Compound, Space group, System, Theory, Remark, Result
SnPbCd2Br4I4, P-1, -, HSE, doubtful: it includes the strain energy of another functional's geometry, mixing energy relative to PbCdBr2I2 and SnCdBr2I2 in the C2/m structure 0.078 meV per atom
YNi4GaAl2, R-3m, "(11-20) surface, 8.0 Å film", optPBE-vdW, -, "near-Fermi-level density of states (DOS, window half-width ≈ 0.2 eV) 0.607 states/eV per atom"
Hg5Se2Te3, I-4m2, -, Stillinger-Weber (force field), -, polycrystalline shear modulus in the Voigt-Reuss-Hill approximation 15.75 GPa; Hill-averaged Young's modulus 42.37 GPa; stiffness matrix element C11 68.42 GPa; stiffness matrix element C12 30.58 GPa; stiffness matrix element C13 37.91 GPa; stiffness matrix element C33 61.27 GPa
YSc2Zn, P4/mmm, -, GGA-PBEsol, -, "near-Fermi-level density of states (DOS, window half-width ≈ 0.4 eV) 1.265 states/eV per atom"
famatinite-type InGa3P4, I-42m, "Ge_In, 1 in 4", HSE, -, computed widest gap in the density of states around EF 1.356 eV; computed highest occupied to lowest unoccupied eigenvalue gap 0.000 eV
Na2TiO3, C2/c, -, HSE, -, V/N 13 A^3/atom
(010) Zr3Ti2TaN6 surface, C2/m, 4.7 Å film, GGA-PBEsol, -, surface energy γ 2.8 J/m²
Ti2CoCu3Al2, Pm, "Hg_Al (5-fold site), 1 in 8", r²SCAN, -, "near-Fermi-level density of states (DOS, window half-width ≈ 0.4 eV) 0.643 states/eV per atom"
Lu3Au3Sb4, I-43d, "As_Sb, 1 in 16", GAM, -, computed highest occupied to lowest unoccupied eigenvalue gap 0.138 eV
L12 CrPt3, Pm-3m, "Al substituting for Pt, 1 in 24", r²SCAN, doubtful, cell spin magnetic moment 24.02 Bohr magnetons
Ca2ZnO3, Immm, "neutral V_O (site 2 of 2), 30-atom cell", HSE, -, mean outward NN displacement Δr around the defect 0.004 angstrom; maximum change in position of a host atom 0.297 angstrom
LiCl, -, "(110) surface slab, about 12 Å thick, with Cu for the outermost Li", HSE, -, computed bandgap energy 4.3 eV
Mg2Ni3O8, C2/m, "S_O (next to 1 Mg and 2 Ni), 1 in 16", HSE, -, computed widest gap in the density of states around EF 0.622 eV; computed highest occupied to lowest unoccupied eigenvalue gap 0.000 eV; cell spin magnetic moment 2 Bohr magnetons; highest spin moment of any atom 0.863 Bohr magnetons
TiNi7, P-6m2, "neutral He_i, 24-atom cell", GGA-PBEsol, -, maximum change in position of a host atom 0.214 angstrom
(10-10) ZrTiN2 surface, P-3m1, 9.0 Å film, LDA, -, "near-Fermi-level density of states (DOS, window half-width ≈ 0.2 eV) 0.443 states/eV per atom"
(10-10) Hf2Fe3Sn surface, P63/mmc, 8.8 Å film, r²SCAN, -, "near-Fermi-level density of states (DOS, window half-width ≈ 0.2 eV) 0.614 states/eV per atom; spin polarisation near the Fermi level -3.81 %; highest spin moment of any atom 2.833 Bohr magnetons"